Calculated properties

| Crystal | Symmetry | Case | Theory | Result |
|---|---|---|---|---|
| C4CoCsO4 | I-4 | neutral Co vacancy, relative to the pure elements, supercell of 40 atoms | HSE06 | E_form 4.8 eV |
| MoN3Y (001) surface | C2/c | t_film = 11.5 Å | r²SCAN | ionization potential 5.8 eV |